DFT results

Crystal  Symmetry  Functional  Hole self-trapping energy [eV]  STH level depth [eV]
calcite-type ScBO3  R-3c  r²SCAN  0.73  2.00
rhombohedral Cs6Al4O9  R-3m  r²SCAN  0.79  1.84
cubic RbMgBO3  P213  r²SCAN  1.04  2.82
trigonal Na2BaMgV2O8  P-3m1  r²SCAN  0.59  1.98
orthorhombic tantalum oxytrifluoride (TaOF3)  Cmcm  r²SCAN+rVV10  0.83  2.75
olivine-type beryllium aluminate  -  r²SCAN  0.80  2.49
trigonal Cs3YAsO3(AsO4)  P3m1  r²SCAN  1.18  2.57
rhombohedral ordered Na0.2Li0.8Cl  R-3m  r²SCAN  1.12  3.67
rhombohedral MgPtF6  R-3  r²SCAN  0.76  1.78
trigonal Li2CaO2  P-3m1  r²SCAN  0.40  1.68